Crystal, Case, Method, Remark, Result
interstitial H in amorphous InGaZnO4 of low density (5.24 g/cm³), "mean over 6 sites with 1 Ga around the site, Fermi level at the conduction band minimum, against ½H2", hybrid DFT (HSE06), a learned potential made the glass; not checked against measurements, "energy of formation at charge -1, taking only the hydride form for charge -1 0.91 eV"
hydrogen adatom on hydrogen-precovered molybdenum (110) (8.0 × 10¹⁴ preadsorbed atoms/cm²), 1.12 nm² of surface per periodic cell, optB88-vdW//rev-vdW-DF2, the same calculation in rev-vdW-DF2 missed its lab check on clean surfaces, E_f [reference species: H2(g)] -0.60 eV; change in adsorption energy relative to the clean surface (positive = weaker binding) 0.07 eV
adsorbed CHNCH on Al/Ir-terminated IrAl(110), -, r²SCAN+rVV10//rev-vdW-DF2, the same calculation in rev-vdW-DF2 missed its lab check, "formation energy E_f with respect to gaseous CH4, NH3 and H2 3.29 eV"
AlH(iPr-amd) adsorbed on Al/Co-terminated CoAl(110), "iPr-amd: N,N'-diisopropylacetamidinate", r²SCAN+rVV10//rev-vdW-DF2, the same calculation in rev-vdW-DF2 missed its lab check; the slab's lower magnetic state isn't used, "formation energy relative to Al(s), CH4(g), NH3(g) and H2(g) 3.53 eV"